Calculated properties

## orthorhombic Ni$_{2}$CoZrP (space group Pmmn)
r2SCAN+rVV10 results
remark: the magnetic order is undecided
net moment: 0.48 μB per atom